DFT results

1. Ga3 In1 Sb4 (#160), Sn substituting for Ga (site 2 of 3), substituted fraction x = 1/12: r²SCAN (remark: doubtful) substitution energy E_sub 0.82 eV